Computed values

single Ni atom on freestanding monolayer 1H-WS2 with one W and three adjacent S atoms removed from the upper face; r2SCAN+rVV10 (remark: not checked against measurements; assumes that the spin changes freely; leaving the opening costs more); barrier to pass through the sheet from where it lands (from above) 0.05 eV; barrier to pass through the sheet from where it lands (from below) 0.08 eV
HfO2/SiO2 on Si0.5Ge0.5(001) strained to Si, mean line of the regular Si atoms inside the amorphous SiO2 on the channel's upper face in a stack; HSE06 ΔSCF (remark: one small model of the interface; the alloy is an ordered stand-in; the frozen core made Si's shifts 12% too large in test molecules; includes this model's interface dipole); core-level Si 2p binding-energy shift (relative to the mean line inside the Si0.5Ge0.5) 3.70 eV